DFT results

Si(100)-(2×1):H with one H per dimer atom, etch step (*Si)2(*SiH)SiBr + HBr(g) → (*Si)(*SiH)SiBr2 + *SiH (HBr breaking the Si-Si back bond), 1.18 nm² cell
functional: r2SCAN+rVV10
remark: its k-points omit Γ, so the gap may be too wide
highest occupied level of the slab relative to the vacuum level before reaction: -5.46 eV
slab conduction band minimum (CBM) including surface states, relative to vacuum, before reaction: -3.78 eV
vacuum-aligned highest occupied level of the product slab, free of gaseous products: -5.63 eV
lowest unoccupied orbital energy ε_LUMO of the slab relative to E_vac (post-step, any volatile product removed): -3.87 eV

α-cristobalite SiO2(101) with 4.9 single silanols per nm², reaction O-Ti(C5H5)(NMe2)2* + H2O → O-Ti(C5H5)(NMe2)(OH)* + HNMe2 (co-reactant's ligand exchange; following O-H* + TiCp(NMe2)3 → O-Ti(C5H5)(NMe2)2* + HNMe2; the grafted Ti is bonded to one O of the surface), 1.63 nm² cell
functional: r2SCAN+rVV10
highest occupied level of the slab relative to the vacuum level before the reaction: -5.41 eV
lowest unoccupied orbital energy of the unreacted slab on the vacuum scale: -2.15 eV
outward dipole change Δμ per cell (TS − initial surface): 0.04 e Å
net Hirshfeld charge on the reacting Ti centre at the saddle point: 0.91 e